Calculated properties

PBEsol gives (Bi, Sc) co-substituted perovskite CaTiO₃ (4 Bi on Ca sites and 4 Sc on Ti sites per 8 formula units) (one quasi-random cell, stress-free, space group Cc, pseudocubic axes a ≤ b ≤ c, single domain at 0 K and fixed strain) (remark: the same calculation in r2SCAN+rVV10 missed its lab check; the perovskite cell's tilts and polarity may come from its cation order; the cell is polar, so this may be a frozen ferroelectric's response; r2SCAN+rVV10 overestimates undoped CaTiO3's permittivity) a static relative permittivity εr (lowest principal value) of 36.8, an intermediate principal static dielectric constant of 45.3 and a max. principal static k-value of 51.1.
LDA gives a perovskite CaTiO₃ supercell of 8 formula units with 1 Ca replaced by La and another 1 by Na (lowest arrangement found, stress-free, space group Pm, pseudocubic axes a ≤ b ≤ c, single domain at 0 K and fixed strain) (remark: the same calculation in r2SCAN+rVV10 missed its lab check; the perovskite cell's tilts and polarity may come from its cation order; the cell is polar, so this may be a frozen ferroelectric's response; r2SCAN+rVV10 overestimates undoped CaTiO3's permittivity) a static relative permittivity εr (lowest principal value) of 115, an intermediate principal static dielectric constant of 133 and a max. principal static k-value of 174.
PBEsol predicts that Ce-substituted perovskite CaTiO₃ (1 Ce on Ti sites per 8 formula units) (stress-free, space group P1, pseudocubic axes a ≤ b ≤ c, single domain at 0 K and fixed strain) (remark: the same calculation in r2SCAN+rVV10 missed its lab check; the cell is polar, so this may be a frozen ferroelectric's response; r2SCAN+rVV10 overestimates undoped CaTiO3's permittivity) has a static relative permittivity εr (lowest principal value) of 57.5, an intermediate principal static dielectric constant of 66.1 and a max. principal static k-value of 71.7.
LDA predicts that perovskite BaTiO₃ with 1 In substituting for Ti and 1 H interstitial per 8 formula units (lowest arrangement found, stress-free, space group P1, pseudocubic axes a ≤ b ≤ c, single domain at 0 K and fixed strain) (remark: the same calculation in r2SCAN+rVV10 missed its lab check; functionals disagree over twofold along one direction; the cell is polar, so this may be a frozen ferroelectric's response) has a static relative permittivity εr (lowest principal value) of 29.9, an intermediate principal static dielectric constant of 51.5 and a max. principal static k-value of 114.